[HSE06] EuCrO2 (P4/mmm): largest atomic moment = 6.75 μB, magnetisation = 0.00 T, lead of parallel spins over the best other order = -151 meV per magnetic atom
[r²SCAN] LaB2N3 (Cm): theoretical least direct gap = 2.64 eV